First-principles data

DFT (r2SCAN) predicts that Cl in the W Σ17 (530)[001] symmetric tilt GB (bcc) (one solute atom per 0.88 nm²) (remark: this method missed its lab check) has an energy change on moving the solute from a substitutional site in bulk W to the most stable segregation site of -2.80 eV.